Computed values

CaAgBi (P-6m2, hexagonal), lattice fixed to that of CaAgSb by DFT-HSE06 → calculated energy band gap 0.0 eV
GeH$_{2}$ClI (Pna2$_{1}$, orthorhombic), external pressure of 8 GPa by vdW-DF-cx → calculated energy band gap 3.0 eV
Ag$_{4}$Co$_{3}$IrTe$_{8}$ (R-3m, rhombohedral), -3% biaxial strain parallel to (0001), zero out-of-plane strain by DFT-HSE06 → calculated energy band gap 0.0 eV
CoPd$_{5}$ (P-6m2, hexagonal), (0001) in-plane biaxial strain of +0.8% by vdW-DF → calculated energy band gap 0.0 eV
MgSc$_{2}$Ge$_{2}$ (P4/mbm, tetragonal), shear strain of +2.25% between the [001] and [110] directions by LAK → calculated energy band gap 0.0 eV
FeS$_{6}$F$_{2}$ (P-1, triclinic), FM by r2SCAN0 → calculated energy band gap 3.4 eV
ordered Al$_{0.625}$Ga$_{0.375}$N (C222, orthorhombic), uniaxially strained by +1.5% along [100], zero transverse strain by DD-r2SCANH → calculated energy band gap 4.2 eV
hcp Al (P6$_{3}$/mmc, hexagonal), external pressure of 5 GPa by DFT-HSE06 → calculated energy band gap 0.0 eV; vs experiment: Al (Fm-3m) at ambient pressure: band gap 0 eV (a metal, no gap)
C$_{12}$H$_{12}$Cl$_{4}$N$_{2}$Ni (P-1, triclinic) by r2SCAN+D3(BJ) → calculated energy band gap 0.8 eV
NaMnSi$_{2}$O$_{6}$ pyroxene, ferromagnetic (001) sheets with alternating magnetization by DFT-HSE06 → calculated energy band gap 3.0 eV
Sc$_{5}$Ag$_{4}$Cd (P4/mmm, tetragonal), lattice fixed to that of Sc$_{5}$Ag$_{4}$In by DFT (LDA) → calculated energy band gap 0.0 eV
Al$_{4}$As$_{3}$N (Pm-3m, cubic), lattice fixed to that of Ga$_{4}$As$_{3}$N by LAK → calculated energy band gap 0.0 eV